Formula, Space group, Case, Theory, Result
ordered In₀.₅Al₀.₅P₀.₅As₀.₅, No. 160, -, r²SCAN, "lowest optical phonon frequency at Γ (imaginary shown as negative) 65.07 1/cm; mean κ_lat (T = 300 K) 38.66 W m⁻¹ K⁻¹; basal-plane (⊥ c) lattice thermal conductivity at T = 300 K 41.19 W m⁻¹ K⁻¹; phonon thermal conductivity along the c-axis at 300 K 33.59 W m⁻¹ K⁻¹; κ_l,avg (300 K, no isotope scattering) 38.76 W m⁻¹ K⁻¹"
GeIBr2, C2/m, -, HSE06+D3, lowest optical phonon frequency at Γ (imaginary shown as negative) 13.25 1/cm
LiSr₂CuO₄ (lithium strontium copper oxide), No. 123, -, GGA-PBEsol, lowest optical phonon frequency at Γ (imaginary shown as negative) 109.6 1/cm
intermetallic NbAuAl₂, No. 123, -, GGA-PBEsol, lowest optical phonon frequency at Γ (imaginary shown as negative) 58.18 1/cm
ordered ZnZr₀.₅Ti₀.₅, No. 99, -, GGA-PBEsol, lowest optical phonon frequency at Γ (imaginary shown as negative) 116.7 1/cm; phonon-limited basal-plane resistivity at 300 K 34.26 μΩ-cm; c-axis resistivity due to electron-phonon scattering at 300 K 68.46 μΩ-cm; λ_e-ph 0.642; electron mean free path at 300 K 3.650 nm
Si₃Ge₂Sn, No. 156, -, GFN1-xTB (tight binding), lowest optical phonon frequency at Γ (imaginary shown as negative) 44.12 1/cm
SrTl₂O₂ (strontium thallium oxide), No. 166, -, r2SCAN+D3(BJ), "lowest optical phonon frequency at Γ (imaginary shown as negative) 34.75 1/cm; mean κ_lat (T = 300 K) 2.651 W m⁻¹ K⁻¹; basal-plane (⊥ c) lattice thermal conductivity at T = 300 K 3.588 W m⁻¹ K⁻¹; κ_l,avg (300 K, no isotope scattering) 2.658 W m⁻¹ K⁻¹"
ZnPb₄S₃Se₂, No. 160, -, HSE, lowest optical phonon frequency at Γ (imaginary shown as negative) -39.54 1/cm
intermetallic LiHfPdIn, No. 216, -, GGA-PBEsol, lowest optical phonon frequency at Γ (imaginary shown as negative) 143.3 1/cm; direction-averaged optical dielectric constant 20.37; polarization-averaged long-wavelength refractive index 4.513; double refraction (n_e − n_o) 0.000
Na6Ga2As3P, Cm, on the lattice of Na6Al2As3P, GGA-PBEsol, lowest optical phonon frequency at Γ (imaginary shown as negative) 57.27 1/cm
Ti₂SiC, No. 160, -, r²SCAN, lowest optical phonon frequency at Γ (imaginary shown as negative) 189.6 1/cm
rocksalt tin telluride, -, -2.25% axial strain along [001] at fixed cross-section, PET-MAD-S 1.6 (machine-learned potential), lowest optical phonon frequency at Γ (imaginary shown as negative) 19.99 1/cm
SrO₄I₂, No. 68, -, r2SCAN+D3(BJ), lowest optical phonon frequency at Γ (imaginary shown as negative) 28.45 1/cm
TaVSe5, P-1, -, GGA-PBEsol, lowest optical phonon frequency at Γ (imaginary shown as negative) 61.04 1/cm
intermetallic NiAu₂Zn₃, No. 123, -, r²SCAN, lowest optical phonon frequency at Γ (imaginary shown as negative) 50.50 1/cm
CuAg₂SbTe₄, No. 121, -, HSE, lowest optical phonon frequency at Γ (imaginary shown as negative) 35.18 1/cm